Computed values

## Mo10Ta2TiW3 [Pmmm, orthorhombic]
MS1 results
remark: doubtful: it includes the strain energy of another functional's geometry
energy of mixing ΔE_mix (reference states: TaW2Mo5 and TaTi2Mo5, both in space group P42/mmc): -28.62 meV/atom